Simulation summary

Crystal & Space group & Case & Method & Result \\
\hline
orthorhombic LaScO$_3$ & Pnma & -1.5% strain applied along the [001] axis & DFT-PBEsol & maximum first-shell La–neighbour separation r$_{max}$ 2.865 angstrom; average strain perpendicular to the loading direction 0.506 % \\
LaScBr4Cl2 & Pm & +0.75% uniaxial strain along [001] & DFT-r2SCAN & maximum first-shell La–neighbour separation r$_{max}$ 3.575 angstrom; average strain perpendicular to the loading direction -0.189 % \\
La$_2$Ti$_2$O$_7$ & Cmc2$_1$ & - & DFT-PBE & maximum first-shell La–neighbour separation r$_{max}$ 2.954 angstrom \\
LaAu & Cmcm & - & DFT-r2SCAN & maximum first-shell La–neighbour separation r$_{max}$ 3.247 angstrom \\